DFT results

We ran r2SCAN+rVV10 on TlLa$_2$AgS$_4$ (Cmcm, #63) and found that its ΔE$_f$ is -1.7 eV atom⁻¹.
We ran DFT-r2SCAN on Pd$_3$S$_2$ (R32, #155) and found that its ΔE$_f$ is -0.3 eV atom⁻¹.
We ran DFT-r2SCAN on Mn$_3$Ni$_{12}$Cu (P4/mmm, #123) and found that its ΔE$_f$ is -0.1 eV atom⁻¹.
We ran DFT-r2SCAN on OsSbTe (P2$_1$/c, #14) and found that its ΔE$_f$ is -0.1 eV atom⁻¹.
We ran r2SCAN+rVV10 on BaSrRhP (Amm2, #38) and found that its ΔE$_f$ is -0.9 eV atom⁻¹.
We ran DFT-r2SCAN on CaSeF$_6$ (R$\bar{3}$, #148) and found that its ΔE$_f$ is -2.6 eV atom⁻¹.
We ran DFT-r2SCAN on LaMgNiIn3 (Pmma) and found that its ΔE$_f$ is -0.5 eV atom⁻¹.
When MgTi$_2$FeIr$_2$Al$_2$ (P$\bar{4}$m2, #115) is calculated with DFT-r2SCAN, the ΔE$_f$ is -0.7 eV atom⁻¹.
We ran DFT-r2SCAN on Sr2Pd4AgIn3 (P-4m2) and found that its ΔE$_f$ is -0.6 eV atom⁻¹.
We ran r2SCAN+U on Cs$_2$Cu$_2$IrO$_6$ (R$\bar{3}$m, #166) and found that its ΔE$_f$ is -1.0 eV atom⁻¹.
When PrPm2In3Te6 (C2/m) is calculated with r2SCAN+rVV10, the ΔE$_f$ is -1.2 eV atom⁻¹.
We ran DFT-r2SCAN on La3InGa (Fmmm) and found that its ΔE$_f$ is -0.6 eV atom⁻¹.
When Y$_2$AgS (Cmcm, #63) is calculated with DFT-r2SCAN, the ΔE$_f$ is -1.3 eV atom⁻¹.
When Ca$_3$AgZn$_8$ (R3m, #160) is calculated with DFT-r2SCAN, the ΔE$_f$ is -0.2 eV atom⁻¹.
When ZnFe4F12 (C2/m) is calculated with r2SCAN+U, the ΔE$_f$ is -2.5 eV atom⁻¹.
When Pu$_2$Cl$_2$F$_3$ (C2/m, #12) is calculated with DFT-r2SCAN, the ΔE$_f$ is -3.4 eV atom⁻¹.
When Zr$_3$Fe$_2$Si$_4$ (C2/m, #12) is calculated with DFT-r2SCAN, the ΔE$_f$ is -0.7 eV atom⁻¹.
When Co$_2$MnIn (P4/mmm, #123) is calculated with DFT-r2SCAN, the ΔE$_f$ is 0.0 eV atom⁻¹.
When Y4SnN3 (P63/mmc) is calculated with DFT-r2SCAN, the ΔE$_f$ is -1.6 eV atom⁻¹.
When PbTiS$_3$ (Pnma, #62) is calculated with DFT-r2SCAN, the ΔE$_f$ is -1.2 eV atom⁻¹.
We ran DFT-r2SCAN on Sc$_2$ZnAl$_9$ (P4/mmm, #123) and found that its ΔE$_f$ is -0.3 eV atom⁻¹.
When Zn$_3$Mn$_9$O$_{16}$ (P$\bar{4}$m2, #115) is calculated with r2SCAN+U, the ΔE$_f$ is -2.0 eV atom⁻¹.
We ran DFT-r2SCAN on La4IrPt (C2/m) and found that its ΔE$_f$ is -0.8 eV atom⁻¹.
When Rb4Np3O10 (I4/mmm) is calculated with r2SCAN+U, the ΔE$_f$ is -2.8 eV atom⁻¹.
When Sr$_2$BiMgO$_6$ (P2$_1$/c, #14) is calculated with DFT-r2SCAN, the ΔE$_f$ is -2.2 eV atom⁻¹.
We ran DFT-r2SCAN on ZrPdZn$_2$ (Cmcm, #63) and found that its ΔE$_f$ is -0.5 eV atom⁻¹.
We ran DFT-r2SCAN on Hf$_3$Mo$_3$As$_2$P (P$\bar{6}$2m, #189) and found that its ΔE$_f$ is -0.9 eV atom⁻¹.
We ran r2SCAN+rVV10 on Fr$_4$VS$_4$ (P4$_2$/nmc, #137) and found that its ΔE$_f$ is -1.3 eV atom⁻¹.
We ran DFT-r2SCAN on Sr$_2$Pt$_4$ZnSn$_3$ (P$\bar{4}$m2, #115) and found that its ΔE$_f$ is -0.8 eV atom⁻¹.
When Zr$_3$Cu$_4$Ge$_6$ (I4/mmm, #139) is calculated with DFT-r2SCAN, the ΔE$_f$ is -0.5 eV atom⁻¹.
We ran r2SCAN+rVV10 on LiAgIn$_2$I$_4$ (P2/m, #10) and found that its ΔE$_f$ is -0.6 eV atom⁻¹.
We ran r2SCAN+rVV10 on Tl2BaNbBr8 (P2/m) and found that its ΔE$_f$ is -1.3 eV atom⁻¹.